| Crystal | Symmetry | Functional | V/N [Å3/atom] |
|---|---|---|---|
| monoclinic CeTm2O4 | C2/m | r2SCAN+U | 15.3 |
| tetragonal SrFeSi2O6 | I4/m | r2SCAN+U | 13.1 |